Computed values

## amorphous In-Zn oxide (In:Zn = 1:5), O atom (of those within 4 Å) whose 1s level changes most at an O vacancy holding one H (charge +1)
LAK on r2SCAN geometries results
remark: such values missed their lab check; a learned potential made the glass; some sites include a lasting rearrangement of the glass
mean magnitude of the ¹⁷O quadrupolar coupling constant C_Q over 6 sites: 2.88 MHz
smallest absolute ¹⁷O quadrupole coupling constant C_Q among 6 sites: 1.13 MHz
unsigned ¹⁷O QCC (C_Q), max. over 6 sites: 4.58 MHz
¹⁷O NQCC (C_Q) magnitude scatter (1σ, N = 6 sites): 1.21 MHz